DFT results

- CsNaPH (P3m1): r2SCAN+rVV10 shifted to the HSE06 gap refractive index at long wavelengths 2.08, electronic permittivity 4.35, refractive index at 589 nm 2.36, birefringence at long wavelengths 0.055, birefringence at 589 nm 0.229, onset of direct absorption at 1 per μm 2.16 eV
- Rb5AgP2 (P63/mmc): r2SCAN+rVV10 shifted to the HSE06 gap refractive index at long wavelengths 2.39, electronic permittivity 5.73, refractive index at 589 nm 3.07, birefringence at long wavelengths 0.424, birefringence at 589 nm 0.932, onset of direct absorption at 1 per μm 1.70 eV
- PdPtSbO6 (C2/c): r2SCAN shifted to the HSE06 gap refractive index at long wavelengths 3.22, electronic permittivity 10.4, refractive index at 589 nm 3.35, birefringence at long wavelengths 0.274, birefringence at 589 nm 0.811, onset of direct absorption at 1 per μm 1.31 eV
- CsGeSbBr6 (P312): r2SCAN+rVV10 shifted to the HSE06 gap refractive index at long wavelengths 2.07, electronic permittivity 4.28, refractive index at 589 nm 2.19, birefringence at long wavelengths 0.027, birefringence at 589 nm 0.042, Abbe number 11
- TbCl2F (C2/c): r2SCAN shifted to the HSE06 gap refractive index at long wavelengths 1.80, electronic permittivity 3.26, refractive index at 589 nm 1.83, birefringence at long wavelengths 0.064, birefringence at 589 nm 0.068, Abbe number 45
- Na2CuCoF6 (P21/c): r2SCAN+U shifted to the HSE06 gap refractive index at long wavelengths 1.49, electronic permittivity 2.21, refractive index at 589 nm 1.51, birefringence at long wavelengths 0.034, birefringence at 589 nm 0.037, Abbe number 32
- PbPuV2O8 (C2/m): r2SCAN shifted to the HSE06 gap refractive index at long wavelengths 2.04, electronic permittivity 4.17, refractive index at 589 nm 2.11, birefringence at long wavelengths 0.101, birefringence at 589 nm 0.107, Abbe number 20
- Ba3Sr5MnTi7O24 (Cm): r2SCAN+U shifted to the HSE06 gap refractive index at long wavelengths 2.24, electronic permittivity 5.04, refractive index at 589 nm 2.34, birefringence at long wavelengths 0.012, birefringence at 589 nm 0.015, Abbe number 18